transition-state theory on optB88-vdW//r²SCAN+rVV10 predicts that the reaction O-H* + Mo(PhEt)2 → O-Mo(PhEt)(PhEt·H)* (Mo(PhEt)2 = bis(ethylbenzene)molybdenum) on amorphous HfO2 with 6.7 OH per nm² (1.19 nm² cell, gas at 10 Pa) (remark: r2SCAN+rVV10 missed its lab check on sticking probabilities; a lower path may exist; crowded by its periodic images; one patch of a glass that a learned potential made) has an activation energy of the reaction from the adsorbed state, from the local Arrhenius slope at 250 °C of 1.38 eV, a log10 of the rate constant from the adsorbed state in s⁻¹ at 250 °C of -1.4, a base-10 logarithm of the reverse rate coefficient in s⁻¹ at 250 °C of 3.6 and a log10 of the forward rate per site in s⁻¹ at 250 °C, ignoring the reverse reaction of -1.8.
transition-state theory on HSE06-D3(BJ)//r²SCAN+rVV10 gives the reaction O-H* + Hf(NMe2)4 → O-Hf(NMe2)3* + HNMe2 (Hf(NMe2)4 = tetrakis(dimethylamido)hafnium) at a full inhibitor layer of (dimethylamino)dimethyl(octyl)silane (bound by SiMe2(nOct)(NMe2) + H* → SiC10H23* + C2H7N; 2.8 per nm²) on amorphous SiO2 with 4.1×10¹⁴ OH/cm² (surface cell area 1.45 nm², p = 10 Pa) (remark: not checked against measurements; a higher saddle may lie on the way; an unconfirmed saddle; one patch of a glass that a learned potential made; the slab has a lower form; with estimated vibrations) an activation energy of the reaction from the adsorbed state, from the local Arrhenius slope at 250 °C of 3.04 eV, a log10 of the rate constant from the adsorbed state in s⁻¹ at 250 °C of -19.4 and a log10 γ (γ = reaction probability per collision) at 250 °C of -29.9.
transition-state theory on rev-vdW-DF2//r²SCAN+rVV10 gives the reaction Ta(NtBu)(NMe2)3 → C10H26N4Ta* + H* (by C-H scission; Ta(NtBu)(NMe2)3 = (tert-butylimido)tris(dimethylamido)tantalum) at a full inhibitor layer of butanethiol (bound by BuSH → C4H9S* + ½ H2; 6.1 per nm²), less one molecule per cell, on clean Cu(111) surface (surface cell area 1.48 nm², p = 10 Pa) (remark: not checked against measurements; a surface atom is drawn up, over an unknown barrier; an unconfirmed saddle; its electronic state is in doubt; with estimated vibrations) an activation energy of the reaction from the adsorbed state, from the local Arrhenius slope at 250 °C of 2.70 eV, a log10 of the rate constant from the adsorbed state in s⁻¹ at 250 °C of -14.9 and a log10 γ (γ = reaction probability per collision) at 250 °C of -30.1.
transition-state theory on r²SCAN+rVV10 predicts that the reaction ZrCp(NMe2)3 → C11H22N3Zr* + H* (by C-H scission; ZrCp(NMe2)3 = (cyclopentadienyl)tris(dimethylamido)zirconium) at a full inhibitor layer of aniline (bound by aniline → C6H6N* + ½ H2; 2.7 per nm²), less one molecule per cell, on bare W(110) (1.48 nm² cell, gas at 10 Pa) (remark: not checked against measurements; with estimated vibrations) has an activation energy of the reaction from the adsorbed state, from the local Arrhenius slope at 250 °C of 0.80 eV, a log10 of the first-order pre-exponential factor for reaction of the adsorbed species in s⁻¹ at 250 °C of 13.1, a log10 of the rate constant from the adsorbed state in s⁻¹ at 250 °C of 5.3, a base-10 logarithm of the reverse rate coefficient in s⁻¹ at 250 °C of 3.6 and a log10 γ (γ = reaction probability per collision) at 250 °C of -1.0.
transition-state theory on rev-vdW-DF2//r²SCAN+rVV10 predicts that the reaction [C4H9S]* + GaMe3 → Me* + [C4H9S]GaMe2 (GaMe3 = trimethylgallium) at a full inhibitor layer of butanethiol (bound by BuSH → C4H9S* + ½ H2; 5.6 per nm²), less one molecule per cell, on clean (100) surface of TiN (surface cell area 1.78 nm², p = 10 Pa) (remark: not checked against measurements; from a constrained structure, not a true saddle; the products lie above the transition state; the reference layer relaxed to a lower form; the top may be a constrained point on the way into the layer; with estimated vibrations) has an activation energy of the reaction from the adsorbed state, from the local Arrhenius slope at 250 °C of 1.16 eV, a log10 of the rate constant from the adsorbed state in s⁻¹ at 250 °C of 0.9 and a log10 γ (γ = reaction probability per collision) at 250 °C of -13.8.
transition-state theory on rev-vdW-DF2//r²SCAN+rVV10 gives the reaction O-H* + ZnEt2 → O-ZnEt* + C2H6 (ZnEt2 = diethylzinc) at a full inhibitor layer of (dimethylamino)trimethylsilane (bound by SiMe3(NMe2) + H* → SiC3H9* + C2H7N; 2.7 per nm²) on amorphous Al2O3 with 7.2 OH per nm² (1.11 nm² cell, gas at 10 Pa) (remark: not checked against measurements; one patch of a glass that a learned potential made; the slab has a lower form; with estimated vibrations) an activation energy of the reaction from the adsorbed state, from the local Arrhenius slope at 250 °C of 0.67 eV, a log10 of the rate constant from the adsorbed state in s⁻¹ at 250 °C of 5.6, a base-10 logarithm of the reverse rate coefficient in s⁻¹ at 250 °C of -1.8 and a log10 γ (γ = reaction probability per collision) at 250 °C of -6.5.
transition-state theory on ωB97M-V//r²SCAN+rVV10 gives the reaction Ru(cymene)(chd·H)* + H2 → RuH(cymene)* + chd·H2 on β-Si3N4(0001) with 6.0 OH and 6.0 NH per nm², carrying the product of O-H* + Ru(cymene)(chd) → O-Ru(cymene)(chd·H)* (surface cell area 1.50 nm², p = 10 Pa) (remark: not checked against measurements; a lower path may exist; the saddle may be that of another motion; the slab has a lower form) an activation energy of the reaction from the adsorbed state, from the local Arrhenius slope at 250 °C of 0.65 eV, a log10 of the rate constant from the adsorbed state in s⁻¹ at 250 °C of 6.9, a base-10 logarithm of the reverse rate coefficient in s⁻¹ at 250 °C of 4.9 and a log10 γ (γ = reaction probability per collision) at 250 °C of -6.0.
transition-state theory on rev-vdW-DF2//r²SCAN+rVV10 gives the reaction CoCp2 → C10H9Co* + H* (by C-H scission; CoCp2 = bis(cyclopentadienyl)cobalt) at a full inhibitor layer of butanethiol (bound by BuSH → C4H9S* + ½ H2; 5.7 per nm²), less one molecule per cell, on clean Ru(0001) surface (surface cell area 1.57 nm², p = 10 Pa) (remark: not checked against measurements; the inhibitors move aside, over an unknown barrier; with estimated vibrations) an activation energy of the reaction from the adsorbed state, from the local Arrhenius slope at 250 °C of 0.84 eV, a log10 of the rate constant from the adsorbed state in s⁻¹ at 250 °C of 3.6, a base-10 logarithm of the reverse rate coefficient in s⁻¹ at 250 °C of 6.3 and a log10 γ (γ = reaction probability per collision) at 250 °C of -9.5.